First-principles data

Compound & Symmetry & System & Functional & Density of states within about 0.4 eV of the Fermi energy [states/eV per atom] \\
\hline
MgTiZn & P4/nmm, #129 & Cu$_\text{Mg}$, 1 in 8 & GGA-PBEsol & 0.700 \\